Calculated properties

PBE predicts that an ultrathin sheet of ordered W₀.₅Mo₀.₅Te₂ [No. 59] (2-layer-thick film) has an electron affinity of 3.65 eV.